Computed values

Ge on Al's site next to O on N's site in wurtzite AlN in P63mc (charge +1, spin 1/2, about Cs symmetry, nucleus: Al with 1 O at 1.84 Å and 3 N at 1.86 to 1.89 Å, 3.3 Å from the atom with the most spin) was studied in hybrid DFT (HSE06) (remark: this charge is never the stable one), where its quadrupole coupling eQVzz/h of ²⁷Al equals 10.4 MHz, its field-gradient asymmetry η equals 0.30, its net spin on the atom (in its Voronoi cell) equals 0.001 electrons and its net s spin on the atom (in its PAW sphere) equals -0.001 electrons.